Simulation summary

Compound & Symmetry & Theory & Remark & Result \\
\hline
LaAu$_4$In$_3$ & P4/mmm & PET-OMAD-S (machine-learned potential) & - & lowest Γ-point phonon frequency excluding acoustic modes (imaginary reported as negative) -51.37 cm-1 \\
PdRu$_6$ & R$\bar{3}$m & PBEsol & without LO-TO splitting & maximum zone-center phonon frequency (no LO-TO splitting) 239 cm-1 \\